DFT results

orthorhombic In₇P₈Tl (Fmm2, no. 42) by r²SCAN+rVV10 => ΔEf -0.28 eV atom⁻¹